Computed values

* ligand-exchange pathway from Ga(CH3)3 + SiH2Cl2 to Ga(CH3)2Cl + SiH2ClCH3 in the gas phase: ωB97M-V//ωB97X-D3(BJ) Eckart tunneling correction factor for the highest transition state at 100 °C 1, Eckart tunneling correction factor for the highest transition state at 200 °C 1, Eckart tunneling correction factor for the highest transition state at 300 °C 1, Eckart tunneling correction factor for the highest transition state at 400 °C 1
* gaseous Ir(PF3), name: (trifluorophosphine)iridium: ωB97M-V//ωB97X-D3(BJ) (remark: not checked against measurements; unsure, as CCSD(T) disagrees; includes a large, rough spin-orbit shift) vertical electron affinity 0.73 eV
* pristine TiN(100), C atom (bonded to 3 H and C) of intact adsorbed BuSH, coverage 0.86 per nm²: r2SCAN ΔSCF on r2SCAN+rVV10 geometries (remark: not checked against measurements) initial-state part of the C 1s shift (relative to C bonded to 3 H and C in gaseous BuSH, after adding the adsorbate-free surface's work function) 0.34 eV
* the gas-phase abstraction SiH3CH3 + OH → SiH2CH3 + H2O: ωB97X-D3(BJ) new O–H bond length in the second product 0.96 Å, Mayer's bond order for the new oxygen-hydrogen bond in the second-listed product 1.00, net charge on O in the second product from Hirshfeld population analysis -0.33 e